| Crystal | Symmetry | Case | Theory | Strain component in the direction normal to (0001) [%] |
|---|---|---|---|---|
| Ca2Ni6SnC | R-3m | +2.4% biaxial strain in the (0001) plane | DFT (r2SCAN) | -2.400 |
| MnCs$_{2}$F$_{6}$ | P-3m1, No. 164 | -1% isotropic strain within the (0001) plane | DFT (PBEsol) | 1.024 |
| GaB$_{2}$As$_{3}$ | P6$_{3}$mc, No. 186 | -0.5% isotropic strain within the (0001) plane | DFT (r2SCAN) | 0.113 |
| W2CoAl3 | R-3m | +3% biaxial strain in the (0001) plane | DFT (r2SCAN) | -1.346 |
| Cs2NaMnH6 | P-3m1 | -3% biaxial strain in the (0001) plane | DFT (PBEsol) | -0.146 |
| Ga$_{2}$Pd$_{4}$Mg$_{3}$ | P-3m1, No. 164 | +2.4% isotropic strain within the (0001) plane | DFT (r2SCAN) | -1.691 |
| Nb2Ti3V4 | P-3m1 | -1% biaxial strain in the (0001) plane | DFT (r2SCAN) | 1.242 |
| ordered Sn$_{0.6}$Si$_{0.4}$ | R-3m, No. 166 | -1% isotropic strain within the (0001) plane | DFT (r2SCAN) | 0.467 |
| AlRe$_{8}$Ti$_{3}$ | P3m1, No. 156 | -1.5% isotropic strain within the (0001) plane | DFT (r2SCAN) | 1.497 |
| CoPd$_{3}$ | P6$_{3}$/mmc, No. 194 | +0.75% isotropic strain within the (0001) plane | DFT (PBEsol) | -0.643 |
| Ag$_{2}$LiPCl$_{6}$ | R3, No. 146 | -2% isotropic strain within the (0001) plane | HSE06+D3 | 2.951 |
| In2AlN2As | P3m1 | -2% biaxial strain in the (0001) plane | DFT (r2SCAN) | 1.449 |